First-principles data

[DFT (r2SCAN)] CuAu-type CuGaS2: theoretical E_gap = 0.89 eV [experiment: CuGaS2 (chalcopyrite, I-42d): band gap = 2.43 eV (300 K)]
[hybrid DFT (HSE06)] Sn3GeTe4 (P2/c), uniaxial [001] strain of +1.5%: theoretical E_gap = 0.38 eV
[DFT (PBEsol)] Ag2Co2PtAl5 (C2/m): theoretical E_gap = 0.00 eV
[evGW0@r2SCAN] AgCdHgBSe4 (I-4), +3% [100] uniaxial strain, lateral dimensions fixed: theoretical E_gap = 0.58 eV